[DD-PBE0 on HSE06 geometries] diamond cubic Si, W_i, charge +1, spin 1/2, about C3v symmetry, nucleus: Si with 4 Si at 2.35 to 2.36 Å, 6.09 Å from the atom with the most spin, mean of 6 alike (remark: sensitive to the k-mesh): net spin on the atom (in its Voronoi cell) = 0.005 electrons
[DD-PBE0 on HSE06 geometries] HfO2 [Pca21], H_i-O_i associate, charge 0, spin 1/2, about C1 symmetry, nucleus: Hf with 8 O at 2.09 to 2.58 Å, 2.12 Å from the atom with the most spin (remark: this charge is never the stable one; the electron may be partly the host's own): net spin on the atom (in its Voronoi cell) = -0.001 electrons